DD-RSH-CAM run on tetragonal PbTiO₃, Rh atom occupying a Ti lattice site (remark: a lower state may be missing) finished: q_min (lowest stable charge state) = -3 e
BEEF-vdW on rev-vdW-DF2 geometries run on clean RuO₂(110) surface, ordered monolayer of the carboxylic acid C7H6O2 (R-COOH → RCOO* + H*, R = phenyl, H* on a surface anion), 3.4 molecules per nm², 2 per cell (remark: not checked against measurements; r2SCAN+rVV10's magnetism here may be an artefact) finished: Φ_bare = 5.79 eV
HSE06 on r2SCAN+rVV10 geometries run on bilayer GeI₂ stacked AbC AcB with one layer rotated in plane by 180°, sites lettered from the bottom, anions in capitals (remark: not checked against measurements) finished: VBM relative to the vacuum level above (at 0.24 of the way from Γ to K) = -6.238 eV, share of the VBM partial charge density in layer 1 from the bottom = 52 %, share of the VBM partial charge density in layer 2 from the bottom = 48 %, energy of the conduction band bottom at the zone centre with the top-side vacuum level set to zero = -3.533 eV, contribution of layer 1 from the bottom to the conduction band minimum = 48 %, contribution of layer 2 from the bottom to the conduction band minimum = 52 %
DFT-PBEsol run on α-cristobalite SiO2(101) with 4.9 single silanols per nm², band of the bend of OH bonded to Ga and Si (one mode per cell) at the reacting site before the step Ga-O-H* + HfCl4 → Ga-O-HfCl3* + HCl (earlier: GaMe3 binds at O-H and loses Me as CH4, then H2O replaces the grafted group's Me with OH, releasing CH4 (twice)), 1.6 nm² cell (remark: such values missed their lab check in r2SCAN+rVV10; another conformer than in r2SCAN+rVV10) finished: ν̃_harm = 1216 cm-1
r2SCAN+rVV10 run on bare amorphous HfO2, etch step SOCl2(g) → Cl (on 1 Hf) + SOCl (on 1 Hf and 1 O), with the surface's O-Hf formed, and Hf-O parted (SOCl2 breaking its S-Cl bond), 1.19 nm² cell (remark: not checked against measurements; one patch of a glass that a learned potential made) finished: activation energy from the adsorbed state = 0.32 eV, transition state energy with respect to the separated reactants = -1.08 eV, reverse barrier = 1.80 eV
DFT (r2SCAN) run on amorphous InGaZnO4 (cooled at 3 K/ps), Zn atom (bonded to 4 O; 2.47 Å from the defect) at interstitial H (charge -1; as H on metal; nearest metals In at 1.8 Å, Zn at 2.5 Å, Ga at 2.9 Å, In at 3.1 Å and Ga at 3.1 Å) (remark: such values missed their lab check; a learned potential made the glass; usually not the lowest form at this charge; includes a lasting rearrangement of the glass; the sign means little, as η is near 1) finished: QCC C_Q for Zn-67 = 23.4 MHz, η_Q = 0.90
ωB97M-V/C-PCM//B3LYP-D4 run on breaking of the Si-H bond of SiF₃-H by HF₂⁻ ions accompanied by NH₄⁺ in aqueous solution, 3 further explicit waters, etchant at 1 mol/L, its parts already together, associative path (remark: this method missed its lab check) finished: ΔG_IM4 relative to the sum of the isolated reactants (adduct, T = 25 °C) = 3.8 kJ/mol, Gibbs energy of the fifth transition state relative to the separated reactants (Si-H breaks and H transfer, 25 °C) = 11.9 kJ/mol, Gibbs free energy of the product complex relative to the separated reactants at 25 °C = -121.9 kJ/mol
LAK on r2SCAN geometries run on a-GaZnO (Ga:Zn = 2:1), Ga atom (with a share of the trapped electrons; neighbours O at 1.91, 1.91, 2.04 and 2.28 Å; nearest metal Ga at 2.46 Å; 4.2 Å from the defect) at interstitial H (charge -1; as a hydroxyl; nearest metals Zn at 2.4 Å, Ga at 2.4 Å, Ga at 2.4 Å, Zn at 2.5 Å and Ga at 2.6 Å) (remark: such values missed their lab check; a learned potential made the glass; metals trap two of the electrons; includes a lasting rearrangement of the glass) finished: quadrupole interaction constant C_Q of the ⁷¹Ga nucleus = -26.0 MHz, η_Q = 0.50
HSE06 on r2SCAN geometries run on a-InZnO (In:Zn = 2:1), Zn atom (bonded to 5 O; 3.79 Å from the defect) at an O vacancy holding one H (charge +1; as H on metal; the missing O was bonded to 3 In and 1 Zn; nearest metals In at 2.0 Å, Zn at 2.2 Å, In at 2.2 Å, In at 2.7 Å and Zn at 3.3 Å) (remark: such values missed their lab check; a learned potential made the glass) finished: QCC C_Q for Zn-67 = 19.8 MHz
DD-r2SCAN run on beta-Si3N4 (P63/m), Al on Si's site next to C on Si's site, net spin 1 μB at charge 0 and 0 μB at charge -1, in a metastable form at charge 0 (remark: such barriers missed their lab check, and real ones can be far lower) finished: nonradiative hole capture barrier in the Marcus approximation, charge state -1 before capture = 0.06 eV
harmonic transition-state theory on rev-vdW-DF2 run on dissociation of adsorbed Al(CH₃)₂Cl into adsorbed Al(CH₃)Cl and CH₃ on mixed Al/Co-terminated CoAl(110) precovered with 14.3 aluminum atoms per nm², 0.91 nm² cell (remark: this method missed its lab check on clean surfaces' barriers; may be too fast, as any rise to the separated fragments isn't counted) finished: log10 of the reaction probability per gas-surface collision at 300 °C = 0.0
binary-encounter-Bethe (BEB) theory on G0W0 levels//ωB97X-D3(BJ) run on gaseous GeF4(NHMe2), name: (dimethylamine)tetrafluorogermanium (remark: this method missed its lab check) finished: total electron-impact ionization cross section at the peak = 15.0 Å²
HSE06 + transition-state theory with a kT/h prefactor run on regular silicon-silicon bond near the interface of SiO₂ with (001) silicon (structural model 2), 1.9 Å into the Si from interface 1, total charge 0, reaction: Si-Si + HCl → Si-Cl + H-Si (remark: one path at one site in one model; not checked against measurements) finished: log₁₀ of the forward reaction rate (s⁻¹) including zero-point energy at 125 °C = 2.3, log₁₀ of the forward reaction rate (s⁻¹) including zero-point energy at 400 °C = 6.8, log10(k_reverse [s⁻¹]) at 125 °C, incl. ZPE = -5.1, log10(k_reverse [s⁻¹]) at 400 °C, incl. ZPE = 2.5
r2SCAN-D4//ωB97X-D3(BJ) run on the gas-phase dissociative ionization e⁻ + MnCp(CO)(NH3) → MnCp(NH3)⁺ + CO + 2 e⁻ (remark: not checked against measurements; a ground state's spin is unsure) finished: thermodynamic threshold energy at 0 K = 6.46 eV
optB88-vdW//rev-vdW-DF2 run on Cl-precovered Ir(111) (7.8 Cl per nm²) with adsorbed H₂, 1.03 nm² cell (remark: the same calculation in rev-vdW-DF2 missed its lab check on clean surfaces; the search may have missed a lower arrangement of the layer; it binds differently on the clean surface) finished: ΔE_ads relative to the clean surface (positive = weaker adsorption) = -0.09 eV
BEEF-vdW on rev-vdW-DF2 geometries run on clean rutile SnO₂(110) slab, ordered monolayer of the phosphonic acid C11H26NO3P (R-PO(OH)2 → RPO3H* + H*, R = 11-aminoundecyl, H* on a surface anion), 3.11 molecules per nm², 2 per cell (remark: this kind of calculation missed its lab check; sensitive to the slab's thickness; such changes were mostly too negative; a proton has passed between the heads, so the equation gives their average form) finished: work function shift relative to the uncoated surface, from the vacuum potential step in the absence of band bending = -1.29 eV
r2SCAN+rVV10 run on initially bare wurtzite ZnO(10-10), after adsorbing 8.9 H per nm², reaction 1/2 H2(g) → H(surface), 1.34 nm² cell (remark: not checked against measurements) finished: mean reaction energy between 6.0 nm⁻² and this coverage = -0.27 eV
r2SCAN on HSE06 geometries run on alpha-Al₂O₃ (R3̄c), Mg–Cu complex (Mg_Al–Cuᵢ), charge +1, spin 1/2, about C1 symmetry, nucleus: Cu with 6 O at 1.94 to 2.09 Å, 1 Mg at 2.20 Å and 1 Al at 2.26 Å, part of the defect and with the most spin (remark: transition-metal guests' couplings missed their lab check; much of the isotropic part may be the PAW potential's error; the orbital term is left out, and may be large) finished: A_iso(⁶³Cu) = -257 MHz
hybrid DFT (HSE06) run on Hf₀.₂₅Zr₀.₇₅O₂:Mg (6.25 cat%) in the monoclinic P21/c phase with compensating V_O on 3.12% of sites, stress-free, one quasi-random Zr23Hf7Mg2O62 cell (remark: not checked against measurements) finished: shortest lattice parameter of the pseudocubic cell = 5.145 Å, intermediate pseudocubic lattice parameter = 5.167 Å, longest pseudocubic lattice constant = 5.306 Å
DFT (r2SCAN) run on Ta₂Si (I4/mcm), unsupported Ø 0.85 nm nanowire with [001] axial orientation, made, 18 atoms per repeat, as Ta12Si6 (remark: this method missed its lab check on elements' work functions; magnetic here, unlike the bulk, perhaps spuriously) finished: workfunction ϕ = 3.86 eV
DFT (r2SCAN) run on a-In–Ga–Zn–O with cation ratio In:Ga:Zn = 2:3:1, In atom (bonded to 6 O; 3.91 Å from the defect) at interstitial H (charge -1; as a hydroxyl; nearest metals Zn at 2.2 Å, In at 2.4 Å, In at 2.6 Å, In at 2.8 Å and Ga at 3.3 Å) (remark: not checked against measurements; a learned potential made the glass; metals trap two of the electrons, and in HSE06 such forms are almost never as stable as charge +1; without the cell's charged background, about 0.2 eV higher per unit of positive charge; with the core hole its sign may differ) finished: In 1s BE shift (initial state only) vs. mean In BE of the defect-free film = -0.09 eV, initial-state In 1s core-level binding energy shift relative to the same atom in the defect-free structure = -0.26 eV
r2SCAN+rVV10 run on 4-atom Zn cluster on the bare, p(2×2)-reconstructed Ge(100) surface with buckled dimers, lowest flat-lying form (remark: may include a change of the surface itself) finished: d_min(Zn-Zn) in the cluster = 2.49 Å, shortest interatomic distance to Ge in the surface = 2.43 Å, cluster net charge from Bader analysis = 0.83 e, net spin magnetisation of the cluster by Hirshfeld partitioning = 0.0 μ_B, binding energy of the cluster to the surface, relative to the free cluster in the same frozen geometry (positive if bound) = 5.15 eV
r2SCAN ΔSCF run on metal-insulator-metal stack (amorphous HfO₂, Ti₃AlC(001) electrodes), Hf atom (bonded to 6 O at 2.03 to 2.29 Å and 1 Al at 3.33 Å; 4.0 Å from the defect's centre; 2.8 Å into the amorphous HfO2 from the electrode's outer plane) at C on O's site (0.4 Å outside the electrode's outer plane) in a stack (remark: atoms' shifts narrowly missed their lab check; one small model of the interface; includes a wider rearrangement of the stack; atoms move off their sites; the stack's own moments are left out; without the defect, a final state screened by an electron from the metal, up to 1 eV under the poorly screened one; a final state screened by an electron from the metal, up to 1 eV under the poorly screened one; the frozen core made Hf's shifts 21% too large in test molecules) finished: defect-induced shift in the Hf 4f binding energy of the same atom = -0.54 eV
rev-vdW-DF2 run on reaction HCOOH* → CHOH* + O* on Ru(0001) precovered with 1.3 COD per nm², 1.59 nm² cell, cod: 1,5-cyclooctadiene (remark: this method missed its lab check on clean surfaces' barriers; an adsorbed state may be short-lived) finished: reverse activation barrier from the separately adsorbed products = 1.12 eV